According to r²SCAN, the (001) surface of CdGe3O7 [C2] (remark: may be polar) has a surface energy of 2.0 J/m2. At the r2SCAN+rVV10 level, the hexagonal Ba3Ca2As3 (10-12) surface [P63/mcm] (remark: perhaps lowered by a distortion) shows a surface energy of 0.7 J/m2. At the r²SCAN level, the monoclinic TiGeSi10N16 (10-1) surface [Pm] shows a surface energy of 2.0 J/m2. According to r²SCAN, the orthorhombic Cd2Al2O5 (301) surface [Ima2] (remark: may be polar) has a surface energy of 1.3 J/m2. At the r2SCAN+rVV10 level, the rhombohedral Tl2LaSb4O12Cl (0001) surface [R-3] (remark: may be polar) shows a surface energy of 0.6 J/m2. According to r2SCAN+rVV10, the (11-24) surface of epsilon-InSe [P-6m2] has a surface energy of 0.7 J/m2. At the r²SCAN level, the tetragonal LiLaPd6B (112) surface [P42/mmc] shows a surface energy of 1.4 J/m2. According to r2SCAN+rVV10, the (211) surface of Cs2CaHgF6 [Fm-3m] has a surface energy of 0.7 J/m2. At the r2SCAN+rVV10 level, the monoclinic Cu2HgSnTe2S2 (100) surface [C2] shows a surface energy of 0.4 J/m2. At the r²SCAN level, the (211) surface of Mo3Ru [Pm-3n] shows a surface energy of 3.0 J/m2. According to r2SCAN+rVV10, the trigonal In8Bi (2-1-11) surface [P-31m] has a surface energy of 0.5 J/m2. According to r2SCAN+rVV10, the tetragonal Ag2PbZnS4 (110) surface [I-4] has a surface energy of 0.5 J/m2. At the r2SCAN+rVV10 level, the (100) surface of Ir2As2TeSe [P21] shows a surface energy of 1.5 J/m2. At the r2SCAN+rVV10 level, the chalcopyrite MgSnP2 (100) surface shows a surface energy of 1.0 J/m2. According to r²SCAN, the orthorhombic Sr2Pd2Pt (112) surface [Immm] has a surface energy of 0.9 J/m2. According to r2SCAN+rVV10, the tetragonal Sr2CoSb2 (101) surface [I-42d] has a surface energy of 0.8 J/m2. According to r²SCAN, the beta-Mn-type Mo3Al2C (110) surface has a surface energy of 2.2 J/m2. According to GGA-PBEsol, the (10-14) surface of LaPdPt2 [R-3m] has a surface energy of 1.6 J/m2. At the GGA-PBEsol level, the hexagonal Sc3Ni7B2 (11-24) surface [P63/mmc] (without spin polarization) shows a surface energy of 2.2 J/m2. At the r²SCAN level, the tetragonal MnPd4 (121) surface [I4/m] shows a surface energy of 1.5 J/m2. According to r²SCAN, a (001) slab of triclinic Na12Nb4O15(O2) [P1] has a surface energy of 0.8 J/m2. According to r²SCAN, the orthorhombic YRh2B2 (010) surface [Fddd] has a surface energy of 1.8 J/m2. According to r²SCAN, the monoclinic SrMo2O4(AsO4)2 (102) surface [P21/c] has a surface energy of 0.5 J/m2. According to r²SCAN, the (11-20) surface of Sc3WRu4 [R-3m] has a surface energy of 2.4 J/m2. At the r2SCAN+rVV10 level, the tetragonal Cs8PdI6 (112) surface [I4/mmm] shows a surface energy of 0.3 J/m2. According to r²SCAN, the monoclinic ordered Ta0.8Nb0.2Re (101) surface [Pm] has a surface energy of 3.2 J/m2. At the r²SCAN level, the CaCu5-type lanthanum pentanickel (21-30) surface [P6/mmm] shows a surface energy of 1.9 J/m2. At the GGA-PBEsol level, a (21-32) slab of hexagonal Na2O2 (sodium peroxide) [P-62m] (remark: may be polar) shows a surface energy of 0.7 J/m2. At the DFT-LDA level, the hexagonal MoTe (11-20) surface [P63/m] shows a surface energy of 0.0 J/m2. According to r²SCAN, the tetragonal Cs2CuSbSe4 (001) surface [I-4] has a surface energy of 0.3 J/m2. At the r²SCAN level, the (110) surface of LuRhO3 [Pnma] shows a surface energy of 2.1 J/m2. According to r²SCAN, the monoclinic Zn23SiS24 (110) surface [Cm] has a surface energy of 0.6 J/m2.